compound, system, method, remark, ¹⁷O NMR quadrupolar coupling parameter C_Q [MHz]
amorphous InGaZnO4 (cooled at 270 K/ps), "O atom (bonded to 2 In and 2 Ga at 1.87 to 2.28 Å), defect-free, quenched sample 7", r²SCAN with semicore states, such values missed their lab check; a learned potential made the glass, 3.16